DFT results

With PBEsol, we obtain for orthorhombic copper(II) chromate [Cmcm] a reflectance at 589 nm of 32.29 %, a refractive index at 589 nm of 3.015, an extinction coefficient at 589 nm of 1.300, a refractive index at 193 nm of 1.083 and an extinction coefficient at 193 nm of 1.383.